Simulation summary

At the HSE06+D3(BJ) level, SnTi2Se6 (C2/m) shows a computed bandgap energy of 0.54 eV.

At the SevenNet-0 (machine-learned potential) level, Ca5Au4Al (P4/mmm) shows an elastic constant C44 of 18.89 GPa, a Hill-averaged Poisson ratio of 0.342, a polycrystalline longitudinal sound velocity of 3.107 km/s, an isotropic aggregate VS of 1.522 km/s and an elastic Debye temperature θD of 174.6 K.

According to evGW@r²SCAN, Pb7SnS8 (Fm-3m) (remark: doubtful: the gap is so narrow that the bands may be crossed or inverted) has a computed bandgap energy of 0.09 eV.

According to r2SCAN, Ca2LuRuO6 (P4/mmm) has a volumetric mass density of 5.632 g cm⁻³, a ⟨dNN⟩ of 2.141 Å, a unit-cell parameter a of 4.073 Å, a unit cell dimension c of 8.038 Å and an average distance from the Ca site to its 12 nearest neighbors of 2.870 Å.